| formula | system | functional | harmonic average of the effective mass of holes over crystal directions [m_0] | strain energy [meV per atom] | mean in-plane 2D stress (positive = tensile) [N/m] |
|---|---|---|---|---|---|
| InSe | sheet, -0.75% biaxial strain in its plane | PBE | 3.112 | 1.184 | -0.499 |